DFT results

[hybrid DFT (HSE06)] near-interface oxygen vacancy in a-Al₂O₃/a-InGa₃Zn₂O₈, layer: amorphous InGa₃Zn₂O₈, distance from interface 2: 1.6 Å, bonded atoms: 1 Ga + 2 Zn (remark: one site in one model; one charge is only metastable; includes a wider rearrangement of the stack; a lower structure may be missing; this method missed its lab check; includes rebonding): E − EV of amorphous InGa₃Zn₂O₈ for the vertical +1 → +2 transition = 1.84 eV, energy gained by relaxing the defect in charge state +2 from the geometry of charge state +1 = 2.75 eV, mass-weighted atomic displacement on charge capture or emission, ΔQ (+2/+1) = 20.2 amu^½ Å